Formula	Case	Method	Remark	Result
an isolated pair of neutral Tc and Rh atoms	lowest electronic state found, spin-unrestricted	scalar-relativistic r2SCAN	-	⟨S^2⟩ at 1.3 Å separation 2.01; ⟨S^2⟩ at 1.4 Å separation 0.54; ⟨S^2⟩ at 1.5 Å separation 0.46; ⟨S^2⟩ at 1.6 Å separation 0.44; ⟨S^2⟩ at 1.8 Å separation 6.16; ⟨S^2⟩ at 2 Å separation 6.34
Cu single atom + 2 V_Se (adjacent, both top layer) in free-standing 1H-WSe$_{2}$ monolayer	-	HSE06+rVV10 on r2SCAN+rVV10 geometries	the same calculation in r2SCAN+rVV10 missed its lab check	E$_{ads}$ at the most favorable site, referenced to the isolated atom, positive for binding 3.06 eV; relative energy of the permeation transition state (reference: isolated atom) 0.18 eV; ΔE$_{min}$ (ref. adatom on pristine sheet) -2.14 eV; saddle-point energy for permeation through the sheet, relative to an adatom on the pristine sheet 1.10 eV